At the rev-vdW-DF2 level, atomic carbon adsorbed on ruthenium (0001) with CO preadsorbed at 3.9 per nm² (slab area 1.02 × 10⁻¹⁴ cm² per cell) shows a Bader charge on the adsorbate (net) of -0.61 e, a ΔΦ (after minus before adsorption) of 0.05 eV and a maximum harmonic vibrational wavenumber of the adsorbate of 579 cm-1.
According to HSE06 ΔSCF on r2SCAN geometries, a random atom in amorphous In-Ga-Zn oxide (In:Ga:Zn = 5:1:3) (defect-free) (remark: not checked against measurements; a learned potential made the glass) has a shift in In 3d core-electron binding energy (ΔCEBE) from the In average of the film without defects, maximum of 8 sites of 0.43 eV, a 1σ scatter in ΔEB(In 3d) over 8 sites of 0.22 eV, an average O 1s chemical shift from the mean oxygen binding energy in the defect-free film (32 sites) of -0.06 eV, a shift in O 1s core-electron binding energy (ΔCEBE) from the O average of the film without defects, minimum of 32 sites of -0.92 eV, a shift in O 1s core-electron binding energy (ΔCEBE) from the O average of the film without defects, maximum of 32 sites of 0.81 eV and a 1σ scatter in ΔEB(O 1s) over 32 sites of 0.39 eV.